DFT results

r²SCAN+rVV10 run on Bi3VO7 (space group #2) finished: maximum acousto-optic figure of merit M2 for longitudinal waves = 78.40 10⁻¹⁵ s³/kg, max. Brillouin FOM (n⁷p²/ρv) = 965.8 10⁻⁹ m² s/kg, orientation-averaged dn/dp = 26.99 10⁻³ per GPa, maximum stress-optic coefficient = 21.45 per TPa
r²SCAN+rVV10 run on CuIn5Se4S4 (space group #111) finished: maximum acousto-optic figure of merit M2 for longitudinal waves = 18.99 10⁻¹⁵ s³/kg, max. Brillouin FOM (n⁷p²/ρv) = 520 10⁻⁹ m² s/kg, orientation-averaged dn/dp = 12.18 10⁻³ per GPa, maximum stress-optic coefficient = 29.88 per TPa
r²SCAN+rVV10 run on Te2O5 (space group #4) finished: maximum acousto-optic figure of merit M2 for longitudinal waves = 14.20 10⁻¹⁵ s³/kg, max. Brillouin FOM (n⁷p²/ρv) = 316.8 10⁻⁹ m² s/kg, orientation-averaged dn/dp = 10.10 10⁻³ per GPa, maximum stress-optic coefficient = 16.2 per TPa
r²SCAN+rVV10 run on ordered AgCd0.5Zn1.5GaS4 (space group #1) finished: maximum acousto-optic figure of merit M2 for longitudinal waves = 3.46 10⁻¹⁵ s³/kg, max. Brillouin FOM (n⁷p²/ρv) = 157 10⁻⁹ m² s/kg, orientation-averaged dn/dp = 1.74 10⁻³ per GPa, maximum stress-optic coefficient = 25.4 per TPa